spinel Al₂CdSe₄ by PET-OMat-S (machine-learned potential) -> modulus of rigidity (Hill average) 25.70 GPa, polycrystalline Young's modulus (Hill) 68.02 GPa, elastic stiffness c11 80.28 GPa, elastic stiffness c12 56.06 GPa, elastic stiffness c44 42.31 GPa, VRH Poisson's ratio 0.323
NiCo₂RuSi₈ (space group C2/m), at 9 GPa by PBE -> first-shell Ni bond distance (max.) 2.345 angstrom, volume change -4.613 %